| Formula | System | Method | Remark | Result |
|---|---|---|---|---|
| adsorbate-free Ru (0001) facet | C atom (in C6H5CoO; bonded to H, 2 C and Co; one of 5 alike) of reacted CoCp(CO)2 (split into C6H5CoO (on Ru) and CO (on Ru)), adsorption density 0.99 nm⁻² | r2SCAN ΔSCF on r2SCAN+rVV10 geometries | not checked against measurements; other products may be lower | initial-state part of the C 1s shift (relative to C bonded to H, 2 C and Co in gaseous CoCp(CO)2, after adding the adsorbate-free surface's work function) 0.64 eV |
| H-terminated Si0.5Ge0.5(100)-(2×1) (one H per dimer atom) | C atom (bonded to 2 H, and to Si and Ge of the surface) of intact adsorbed CH2, adsorption density 0.82 nm⁻² | r2SCAN ΔSCF on r2SCAN+rVV10 geometries | not checked against measurements; one random arrangement of the alloy; partly dissociated, with a bond stretched by over 18%; at best metastable, as a reacted form is lower; a bond of the surface opens | initial-state part of the C 1s shift (relative to C bonded to 4 H in gaseous CH4) 1.08 eV; final-state (screening) part of the C 1s shift (relative to C bonded to 4 H in gaseous CH4) -3.56 eV |
| bare Ge(100), with buckled dimers (p(2×2)) | C atom (bonded to H, 2 C and Mg; C-C 1.37 to 1.45 Å, C-Mg 2.52 Å; one of 2 alike) of intact adsorbed MgCp2, coverage 0.78 per nm² | r2SCAN ΔSCF on r2SCAN+rVV10 geometries | not checked against measurements; partly dissociated, with a bond stretched by over 18% | initial-state part of the C 1s shift (relative to C bonded to H, 2 C and Mg in gaseous MgCp2) 1.10 eV |
| adsorbate-free Ta (110) facet | C atom (bonded to 3 H and Si; one of 3 alike) of intact adsorbed SiMe3(NMe2), adsorption density 0.81 nm⁻² | r2SCAN ΔSCF on r2SCAN+rVV10 geometries | not checked against measurements | initial-state part of the C 1s shift (relative to C bonded to 3 H and Si in gaseous SiMe3(NMe2), after adding the adsorbate-free surface's work function) 1.90 eV |
| clean TiN(100) | C atom (in C4H10N; bonded to 3 H and C; one of 3 alike) of the adsorbed product of the step SiH2(NHtBu)2 → SiH2(NHtBu)* + NHtBu*, adsorption density 0.86 nm⁻² | r2SCAN ΔSCF on r2SCAN+rVV10 geometries | not checked against measurements; the program warned about the relaxation's electronic state; the product may have lower forms | initial-state part of the C 1s shift (relative to C bonded to 3 H and C in gaseous SiH2(NHtBu)2, after adding the adsorbate-free surface's work function) 0.18 eV |
| SiO2 layer on the 4H-SiC(1-100) surface | C atom (bonded to 3 Si at 1.79 to 1.81 Å; 2.8 Å from the defect's centre; 0.8 Å into the 4H-SiC from the interface) at C on Si's site (charge -1; spin moment 1 μB; 2.3 Å into the 4H-SiC from the interface) in a stack | PBEsol ΔSCF on HSE06 geometries | atoms' shifts narrowly missed their lab check; one small model of the interface | initial-state part of the C 1s shift (relative to the mean line inside the 4H-SiC without the defect) -1.91 eV; final-state (screening) part of the C 1s shift (relative to the mean line inside the 4H-SiC without the defect) -0.09 eV |
| clean m-HfO2(001) | C atom (bonded to 3 C, and to Hf of the surface) of intact adsorbed Ru(EtCp)2, adsorption density 0.95 nm⁻² | r2SCAN ΔSCF on r2SCAN+rVV10 geometries | not checked against measurements; the surface is metastable, as it has a lower form; partly dissociated, with a bond stretched by over 18%; a bond of the surface opens | initial-state part of the C 1s shift (relative to C bonded to 3 C and Ru in gaseous Ru(EtCp)2) 1.14 eV |
| clean MgO(100) | C atom (bonded to H, 2 C and Co; one of 5 alike) of intact adsorbed CoCp(CO)2, adsorption density 0.71 nm⁻² | r2SCAN ΔSCF on r2SCAN+rVV10 geometries | not checked against measurements | initial-state part of the C 1s shift (relative to C bonded to H, 2 C and Co in gaseous CoCp(CO)2) 0.47 eV |
| adsorbate-free W (110) facet | C atom (bonded to H, 2 C and Ru; one of 5 alike) of intact adsorbed RuCpEt(CO)2, adsorption density 0.88 nm⁻² | r2SCAN ΔSCF on r2SCAN+rVV10 geometries | not checked against measurements | initial-state part of the C 1s shift (relative to C bonded to H, 2 C and Ru in gaseous RuCpEt(CO)2, after adding the adsorbate-free surface's work function) 1.04 eV |
| clean (100) surface of silicon with p(2×2) ordering of buckled dimers | C atom (bonded to H, 2 C and Co; one of 4 alike) of intact adsorbed CoCp(CO)2, adsorption density 0.85 nm⁻² | r2SCAN ΔSCF on r2SCAN+rVV10 geometries | not checked against measurements; partly dissociated, with a bond stretched by over 18% | initial-state part of the C 1s shift (relative to C bonded to H, 2 C and Co in gaseous CoCp(CO)2) 0.86 eV |
| hydroxylated α-cristobalite SiO2(101) (single silanols, 4.9 OH/nm²) | C atom (in C8H17FeN2; bonded to 2 N and C) of the adsorbed product of the step O-H* + Fe(iPr-amd)2 → O-Fe(iPr-amd)* + HiPr-amd (iPr-amd = N,N'-diisopropylacetamidinato), adsorption density 0.61 nm⁻² | r2SCAN ΔSCF on r2SCAN+rVV10 geometries | not checked against measurements; the product may have lower forms | initial-state part of the C 1s shift (relative to C bonded to 4 H in gaseous CH4) 3.33 eV |
| TiO2(001) (anatase, hydroxylated, terminal OH at 4.7 nm⁻²) | C atom (bonded to O and 2 C; one of 2 alike) of intact adsorbed acetylacetone (enol), adsorption density 0.78 nm⁻² | r2SCAN ΔSCF on r2SCAN+rVV10 geometries | not checked against measurements; the real surface's full reconstruction is left out | initial-state part of the C 1s shift (relative to C bonded to O and 2 C in gaseous Hacac, C-O 1.25 Å, C-C 1.43 to 1.50 Å) 1.46 eV |
| clean AlN(10-10) | C atom (in C4F3; bonded to 2 C, and to N of the surface) of reacted hexafluorobutadiene (split into 3 × F (on Al) and C4F3 (on Al and N)), adsorption density 1.08 nm⁻² | r2SCAN ΔSCF on r2SCAN+rVV10 geometries | not checked against measurements; other products may be lower | initial-state part of the C 1s shift (relative to C bonded to 2 C and F in gaseous C4F6) -0.54 eV |
| hydroxylated hexagonal La2O3(0001) (10.0 OH/nm²) | C atom (in C3H8AlO2; bonded to 3 H and C; one of 2 alike) of the adsorbed product of the step O-AlMe(OiPr)* + H2O → O-Al(OH)(OiPr)* + CH4 (earlier: AlMe2(OiPr) monomer binds at O-H and loses Me as CH4), adsorption density 0.83 nm⁻² | r2SCAN ΔSCF on r2SCAN+rVV10 geometries | not checked against measurements; one of several forms of this termination; the surface is metastable, as it has a lower form; the product may have lower forms | initial-state part of the C 1s shift (relative to C bonded to 3 H and C in gaseous AlMe2(OiPr)) -0.36 eV |
| hydroxylated monoclinic ZrO2(-111), with 4.5 bridging OH per nm² | C atom (bonded to O and Co; one of 2 alike) of intact adsorbed CoCp(CO)2, coverage 0.75 per nm² | r2SCAN ΔSCF on r2SCAN+rVV10 geometries | not checked against measurements | initial-state part of the C 1s shift (relative to C bonded to O and Co in gaseous CoCp(CO)2) 0.79 eV |
| adsorbate-free Pd (111) facet | C atom (in C2H5Ga; bonded to 3 H and C) of reacted GaEt3 (split into C2H5Ga (on Pd) and 2 × C2H5 (on Pd)), adsorption density 0.95 nm⁻² | r2SCAN ΔSCF on r2SCAN+rVV10 geometries | not checked against measurements; other products may be lower | initial-state part of the C 1s shift (relative to C bonded to 3 H and C in gaseous GaEt3, after adding the adsorbate-free surface's work function) 1.30 eV |